| Crystal | Method | Remark | Thermochemical threshold energy at 0 K [eV] |
|---|---|---|---|
| dissociative electron attachment to gas-phase BS producing B⁻ and S | ωB97M-V//ωB97X-D3(BJ) | not checked against measurements | 5.41 |